Simulation summary

| Compound | Case | Functional | Theoretical smallest direct gap [eV] | Hole mass (harmonic mean over directions) [m_e] |
|---|---|---|---|---|
| PbFCl | 2D form | HSE03 | 5.110 | 0.897 |